{"formula": "fluorinated (111) face of bixbyite-structured Y2O3 carrying 3.1 bridging fluorine atoms per square nanometer", "case": "surface Y atom (bonded to 5 O, and to Cl of the adsorbate; 1.4 Å below the adsorbate-free surface's top heavy atom) beside reacted MoO2Cl2 (split into ClMoO2 (on O and Y) and Cl (on Y)), adsorbate coverage of 0.52 per nm²", "xc": "PBEsol ΔSCF on r2SCAN+rVV10 geometries", "remark": "its lab check passed, but had no case like this; its calibration, in a metal, may not carry over; other products may be lower; less sure for a transition metal in a compound", "Y 3d5/2 binding energy (referenced to the vacuum level of the adsorbate-free surface, calibrated to one measured line) [eV]": 161.27}